[SevenNet-l3i5+D3(BJ) (machine-learned potential)] cubic Cs3FO4Te (P-43m): bulk modulus B = 24 GPa
[HSE06 hybrid DFT] triclinic Mg2SSe4TeZn4 (P1): bulk modulus B = 56 GPa